1. Ru(chd)(CO)3/H2O thermal ALD process for Ru on Ru(10-15), doses: 10 Pa for 2 s then 100 Pa for 10 s, with 5 s purges, chd: 1,3-cyclohexadiene: a mean-field microkinetic model on RPBE//rev-vdW-DF2 (worse than guessing on published processes) (remark: this model missed its lab check; every site acts as a step edge in the model; the precursor already loosens a ligand as it lands; the model has no sink for the precursor's carbon, so any that stays limits growth; no growth of Ru; that may be false, as this functional puts deposition too far uphill) net Ru growth per cycle at 100 °C 0.00 atoms/nm²